- MgVO3 (space group Cmcm), temperature: 300, mass of: Mg, mass: 50.9: Boltzmann equation in r2SCAN+U, with Mg's mass set to 50.9 (remark: without scattering by spins) r2SCAN+U phonon thermal conductivity in the b direction at 300 K from the Boltzmann transport equation with one element's atomic mass changed 9.31 W m-1 K-1, r²SCAN+U Boltzmann transport lattice thermal conductivity κ_lat along c at 300 K with one element assigned a different mass 12.46 W m-1 K-1